compound & symmetry & case & theory & remark & energy of substitution [eV] \\
\hline
Ga2SbP & P-4m2 & As_P, 1 of 8 replaced & PBE+D4 & doubtful: it includes the strain energy of another functional's geometry & 0.10 \\